Computed values

| Crystal | Symmetry | Case | Functional | Full width at half maximum of the defect emission at room temperature [eV] | HR factor of the defect |
|---|---|---|---|---|---|
| wurtzite AlN | P63mc | Pd on Al's site | r2SCAN | 0.53 | 6.5 |